r2SCAN + one-dimensional multiphonon theory with HSE06 coupling run on wurtzite gallium nitride, H–Sn defect pair (H_i–Sn_Ga), net spin moment: 0 μB for charge +2, 1 μB for charge +1, metastable defect configuration for charge +2 (remark: one charge is never the lowest (negative U); the pair isn't bound at some charges; one vibration describes it poorly; such values missed their lab check badly, and real capture can be far faster) finished: direct multiphonon capture cross-section at 300 K (hole capture at charge +1) = 7.7e-20 cm²
HISS + one-dimensional multiphonon theory with HSE06 coupling run on zinc-blende gallium arsenide, W interstitial, spin-polarized, total moment 3 μB at charge state +3 and 2 μB at charge state +2 (remark: depends on where the coupling is taken; such values missed their lab check badly, and real capture can be far faster) finished: direct multiphonon capture cross-section at 300 K (hole capture at charge +2) = 1.2e-17 cm²
HSE06 + one-dimensional multiphonon theory run on alpha-quartz silica in P3_221, Ge–C defect pair (Ge_Si–C_Si), spin-polarized, total moment 1 μB at charge state +1 and 0 μB at charge state 0 (remark: one vibration describes it poorly; from an extrapolated curve; such values missed their lab check badly, and real capture can be far faster) finished: direct multiphonon capture cross-section at 300 K (hole capture at charge 0) = 1.1e-22 cm², direct multiphonon capture cross-section at 450 K (hole capture at charge 0) = 2.7e-20 cm², direct multiphonon capture coefficient at 300 K (hole capture at charge 0) = 6.3e-16 cm³/s, activation energy of the capture cross-section near 300 K (hole capture at charge 0) = 0.42 eV
HISS + one-dimensional multiphonon theory with HSE06 coupling run on 4H-SiC in P63mc, Mg on Si's site next to interstitial C, on the quasi-cubic site of Si, net spin 1 μB at charge -1 and 0 μB at charge -2 (remark: such values missed their lab check badly, and real capture can be far faster) finished: direct multiphonon capture cross-section at 300 K (electron capture at charge -1) = 4.8e-17 cm²
HSE06 + one-dimensional multiphonon theory run on monoclinic hafnium oxide in P2_1/c, Si–Nb defect pair (Si_Hf–Nb_Hf), net spin moment: 1 μB for charge 0, 2 μB for charge -1, metastable defect configuration for charge -1 (remark: such values missed their lab check badly, and real capture can be far faster) finished: direct multiphonon capture cross-section at 300 K (electron capture at charge 0) = 7e-15 cm², direct multiphonon capture cross-section at 150 K (electron capture at charge 0) = 1.1e-14 cm², direct multiphonon capture cross-section at 450 K (electron capture at charge 0) = 5.2e-15 cm², direct multiphonon capture coefficient at 300 K (electron capture at charge 0) = 6.6e-08 cm³/s, activation energy of the capture cross-section near 300 K (electron capture at charge 0) = -0.02 eV
HSE06 + one-dimensional multiphonon theory run on theta-Al2O3 in C2/m, Hf on Al's site, on the Al site with 6 O neighbours at a mean 1.93 Å, net spin 0 μB at charge +1 and 1 μB at charge 0 (remark: from an extrapolated curve; near or past the s-wave limit, so it only shows fast capture; such values missed their lab check badly, and real capture can be far faster) finished: direct multiphonon capture cross-section at 300 K (electron capture at charge +1) = 2.9e-13 cm², direct multiphonon capture cross-section at 150 K (electron capture at charge +1) = 5e-13 cm², direct multiphonon capture cross-section at 450 K (electron capture at charge +1) = 2.2e-13 cm², direct multiphonon capture coefficient at 300 K (electron capture at charge +1) = 5.5e-06 cm³/s, activation energy of the capture cross-section near 300 K (electron capture at charge +1) = -0.02 eV
HISS + one-dimensional multiphonon theory with HSE06 coupling run on rutile germanium dioxide, Fe on the Ge site, net spin moment: 2 μB for charge 0, 3 μB for charge -1, metastable defect configuration for charge -1 (remark: a lower electronic state was found; other routes probably dominate; such values missed their lab check badly, and real capture can be far faster) finished: direct multiphonon capture cross-section at 300 K (hole capture at charge -1) = 4.7e-21 cm²
HSE06 + one-dimensional multiphonon theory run on IGZO in P2/m, vacancy–Hf defect pair (Va_Ga–Hf_In), ordered cation arrangement, at the In site with 6 O nearest neighbours, mean distance 2.19 Å, net magnetization 1 μB in charge state +1 and 2 μB in charge state 0, metastable structure in charge state +1 (remark: may be a broken-symmetry spin state; one charge is never the lowest (negative U); from an extrapolated curve; such values missed their lab check badly, and real capture can be far faster) finished: direct multiphonon capture cross-section at 300 K (hole capture at charge 0) = 2.8e-15 cm², direct multiphonon capture cross-section at 150 K (hole capture at charge 0) = 2.2e-15 cm², direct multiphonon capture cross-section at 450 K (hole capture at charge 0) = 3.1e-15 cm², direct multiphonon capture coefficient at 300 K (hole capture at charge 0) = 2.3e-08 cm³/s, activation energy of the capture cross-section near 300 K (hole capture at charge 0) = 0.01 eV
HSE06 + one-dimensional multiphonon theory run on wurtzite BeO in P63mc, vacancy of O, net spin 0 μB at charge 0 and 1 μB at charge -1 (remark: one charge is never the lowest (negative U); the carrier changes its orbital on the way; from an extrapolated curve; such values missed their lab check badly, and real capture can be far faster) finished: direct multiphonon capture cross-section at 300 K (electron capture at charge 0) = 4.5e-17 cm², direct multiphonon capture cross-section at 150 K (electron capture at charge 0) = 6.3e-17 cm², direct multiphonon capture cross-section at 450 K (electron capture at charge 0) = 3.7e-17 cm², direct multiphonon capture coefficient at 300 K (electron capture at charge 0) = 6.9e-10 cm³/s, activation energy of the capture cross-section near 300 K (electron capture at charge 0) = -0.01 eV
HISS + one-dimensional multiphonon theory with HSE06 coupling run on wurtzite zinc oxide in P6_3mc, vacancy–Ag defect pair (Va_Zn–Ag_Zn), spin-polarized, total moment 1 μB at charge state 0 and 0 μB at charge state -1 (remark: a lower electronic state was found; from an extrapolated curve; such values missed their lab check badly, and real capture can be far faster) finished: direct multiphonon capture cross-section at 300 K (hole capture at charge -1) = 1e-14 cm²
DD-r2SCAN + one-dimensional multiphonon theory with HSE06 coupling run on HfZrO4 in Pc, F on O's site next to interstitial H, on the O site with 1 Hf + 2 Zr neighbours at a mean 2.11 Å, net spin 0 μB at charge +2 and 1 μB at charge +1 (remark: one charge is never the lowest (negative U); the pair isn't bound at some charges; from an extrapolated curve; near or past the s-wave limit, so it only shows fast capture; such values missed their lab check badly, and real capture can be far faster) finished: direct multiphonon capture cross-section at 300 K (electron capture at charge +2) = 7.8e-13 cm²
HSE06 + one-dimensional multiphonon theory run on beta-silicon nitride, vacancy–Ti defect pair (Va_N–Ti_Si), N site, CN = 3 (Si), d_avg = 1.74 Å, M = 0 μB (q = -1), 1 μB (q = -2), metastable at q = -1 (remark: other routes probably dominate; such values missed their lab check badly, and real capture can be far faster) finished: direct multiphonon capture cross-section at 300 K (electron capture at charge -1) = 1.1e-22 cm², direct multiphonon capture cross-section at 150 K (electron capture at charge -1) = 1e-23 cm², direct multiphonon capture cross-section at 450 K (electron capture at charge -1) = 5.2e-22 cm², direct multiphonon capture coefficient at 300 K (electron capture at charge -1) = 1.5e-15 cm³/s, activation energy of the capture cross-section near 300 K (electron capture at charge -1) = 0.09 eV
r2SCAN + one-dimensional multiphonon theory with HSE06 coupling run on C-type yttrium oxide, Co on the Y site, 6-fold O-coordinated Y site, mean distance 2.28 Å, total magnetic moment 4 μB for q = 0 and 3 μB for q = -1 (remark: the carrier changes its orbital on the way; a real capture probably passes through an excited state; the host also self-traps holes; from an extrapolated curve; near or past the s-wave limit, so it only shows fast capture; such values missed their lab check badly, and real capture can be far faster) finished: direct multiphonon capture cross-section at 300 K (hole capture at charge -1) = 1.7e-14 cm²